First-principles data

InPbGaF6 in P312 was studied in DFT-HSE06 (remark: doubtful: it includes the strain energy of another functional's geometry), where its energy of formation equals -2.39 eV per atom.